Calculated properties

## oxygen vacancy in amorphous InGaZnO4 (cooling rate 3 K/ps), simulation cell of 168 atoms, sample ID 3
HSE06 (relaxed in HSE06) results
remark: a learned potential made the glass; not checked against measurements; the RPA puts such levels lower in energy
(+2/0) charge transition level below the conduction band minimum, between the most stable site of each charge state: -0.10 eV